Computed values

Calculations on Bi2SrO4 in No. 12 (-1% uniaxial strain along [001]) with r2SCAN+D3(BJ) yield a calculated minimum direct energy gap of 3.213 eV.
With HSE, we obtain for Rb2CaCl2I2 in I4/mmm (at 1.5 GPa) a calculated minimum direct energy gap of 5.420 eV.